C10H8CoN6O4S2 (space group P-1) was studied in HSE06 hybrid DFT, where its calculated least direct gap equals 2.04 eV. BaCdSiSe₄ (space group Ama2) was studied in HSE06 hybrid DFT, where its calculated least direct gap equals 3.04 eV and its calculated band gap with spin-orbit coupling equals 3.01 eV. Within r²SCAN+rVV10, the cesium potassium zirconium chloride Cs₂KZrCl₆ (space group Fm3̄m) is found to have a calculated least direct gap of 0.62 eV. C₁₅H₇FO₂ (space group P1̄) was studied in HSE06 hybrid DFT, where its calculated least direct gap equals 2.82 eV and its calculated band gap with spin-orbit coupling equals 2.77 eV.